DFT results

Crystal & Case & Theory & Remark & Nuclear quadrupole coupling constant C_Q of ¹⁷O [MHz] \\
\hline
amorphous InGaZnO4 quenched at 3 K/ps & O atom (bonded to 3 In and 1 Ga at 1.88 to 2.31 Å), defect-free, quenched sample 5 & r²SCAN with semicore states & such values missed their lab check; a learned potential made the glass & 2.79 \\